Simulation summary

trigonal HgZn5Se2Te4 [#156] | SCAN (remark: doubtful: it includes the strain energy of another functional's geometry) | ΔH_f: -0.47 eV/atom
orthorhombic ordered InTe0.5Se0.5 [#69] | PBEsol | ΔH_f: -0.32 eV/atom
monoclinic ordered InSb0.6As0.4 [#5] | r²SCAN+D3(BJ) (remark: doubtful: it includes the strain energy of another functional's geometry) | ΔH_f: -0.27 eV/atom
orthorhombic InGa5Sb3As3 [#25] | PBEsol | ΔH_f: -0.16 eV/atom